Calculated properties

With HSE06, we obtain for a neutral Mo-on-S antisite (next to 2 Mo and 1 W) in a sheet of ZrWMoS6 (27-atom cell, from the pure elements) (remark: doubtful: it includes the strain energy of another functional's geometry) an E_form of 3.59 eV. Calculations on a (010)-oriented surface of Co₄Pt₃Ni in #71 (3.7 Å thick) with PBEsol yield a DOS within ~0.2 eV of E_F of 1.299 states/eV per atom, a spin polarization near E_F of -67.31 % and a largest local magnetic moment (spin contribution) of 2.004 μ_B. Calculations on the neutral sulfur vacancy (site 2 of 3) in In₈Te₂Se₃S₃ in #6 (32-atom host supercell) with rVV10 yield a calculated largest energy gap near the Fermi level of 0.265 eV and a calculated HOMO-LUMO energy gap ΔE_HL of 0.265 eV. Calculations on ZrTi₃Pt₄Pd₈ in #139 with PBEsol (remark: doubtful: the average over energy may be far from the value at the Fermi level itself, and can even change the other way) yield a DOS within ~0.4 eV of E_F of 0.615 states/eV per atom. Calculations on Li₂SnS₂O in #1 with LDA (remark: doubtful: it includes the strain energy of another functional's geometry) yield a Li₂SnO₃–Li₂SnS₃ mixing energy (Cmc21 endmembers as reference) of 23.44 meV/atom. With PBEsol, we obtain for the neutral strontium vacancy in Sr₂NiH₅ in #107 (32-atom host supercell) a DOS within ~0.4 eV of E_F of 0.197 states/eV per atom. Calculations on neutral hydrogen in an interstitial position in SrCaCu₂F₈ in #82 (24-atom host supercell) with HSE06 yield a calculated HOMO-LUMO energy gap ΔE_HL of 0.800 eV, a cell spin magnetic moment of 3 μ_B and a largest local magnetic moment (spin contribution) of 0.832 μ_B. With MGGAC, we obtain for a (11-20) film of NiAuIn2 (about 8 Å thick, with Ag for the outermost In) a calculated VBM–CBM gap of 0.00 eV.